Simulation summary

* ZnHf<sub>2</sub>N (P6<sub>3</sub>/mmc): SCAN+rVV10 calculated band-gap energy 0.00 eV
* PoCl (C2/m), +0.75% biaxial strain parallel to (001): HISS calculated band-gap energy 1.26 eV
* CdAl (P-6m2), superlattice, 1/1 stacking: r²SCAN calculated band-gap energy 0.00 eV
* Mg3HgS4 (Cmmm): HSE calculated band-gap energy 1.15 eV
* ZrAuAl2 (P4/mmm), on the lattice of ZrAuGa2: HSE calculated band-gap energy 0.00 eV
* ordered Zn<sub>0.5</sub>Hg<sub>0.5</sub>SnAs<sub>2</sub> (I-4): PBEsol+SOC calculated band-gap energy 0.00 eV
* W3Mo5 (P-4m2), on the lattice of Ta3Mo5: HISS calculated band-gap energy 0.00 eV
* ordered GaP<sub>0.5</sub>As<sub>0.5</sub> (P3m1): HSE calculated band-gap energy 1.66 eV [experimental value: GaP0.5As0.5 (alloy, F-43m): band gap 2.05 eV]
* Ga<sub>2</sub>CS (P-4m2): HSE calculated band-gap energy 1.12 eV
* ordered Mg<sub>0.5</sub>Cd<sub>0.5</sub>GeP<sub>1.5</sub>As<sub>0.5</sub> (P1), +3% axial strain in the [010] direction: B1WC calculated band-gap energy 1.77 eV
* Rb2SeCl6 (Fm-3m): HSEsol calculated band-gap energy 3.37 eV
* ordered Ba<sub>0.5</sub>Ca<sub>0.5</sub>Sr<sub>2</sub>InO (I4/mmm), +3.38% [001]/[100] shear strain: r²SCAN+D3(BJ) calculated band-gap energy 0.00 eV
* SrCa2Se3 (P-3m1): r²SCAN calculated band-gap energy 2.54 eV
* SnHgCuAgS<sub>4</sub> (I-4), +0.5% biaxial strain parallel to (100): AM05 calculated band-gap energy 0.00 eV
* Si<sub>3</sub>GeSn<sub>2</sub> (P3m1), -2.25% (0001) biaxial strain, out-of-plane dimension fixed: HSE calculated band-gap energy 0.71 eV
* MgHg3RhNi (C2/m), at 12 GPa: HSE calculated band-gap energy 0.00 eV
* HfCu<sub>2</sub>BaS<sub>4</sub> (I222), same cell size and shape as BaCu<sub>2</sub>HfSe<sub>4</sub>: GGA-PBEsol calculated band-gap energy 1.51 eV
* PbNa<sub>2</sub>Cl<sub>4</sub> (Cmmm): LDA calculated band-gap energy 3.39 eV
* ZnPt<sub>4</sub>Ca<sub>3</sub> (I4/mmm): r²SCAN calculated band-gap energy 0.00 eV
* barium hexafluorosilicate (BaSiF<sub>6</sub>) (Fm-3m), +1.5% biaxial strain parallel to (001): r²SCAN+D3(BJ) calculated band-gap energy 7.65 eV
* Sn5Ge4Si3 (P3m1): sX-LDA calculated band-gap energy 0.00 eV
* VWTa<sub>2</sub>C<sub>2</sub> (Pm): HSE calculated band-gap energy 0.00 eV
* Sn<sub>2</sub>SrN<sub>2</sub> (R-3m), same cell size and shape as CaSn<sub>2</sub>N<sub>2</sub>: r²SCANh calculated band-gap energy 1.56 eV
* HfLaP<sub>2</sub> (R-3m): HSE calculated band-gap energy 0.00 eV